HfPtS2Te2, isolated sheet, +3% in-plane uniaxial strain perpendicular to the shortest lattice vector, other dimensions fixed / DFT-PBEsol (remark: doubtful) / shortest bond length from Te to its first coordination sphere: 2.633 angstrom
Sn2Ge3Te5 (C2/m, monoclinic) / DFT-PBE / shortest bond length from Te to its first coordination sphere: 2.995 angstrom / longest Te bond length in the first coordination shell: 3.172 angstrom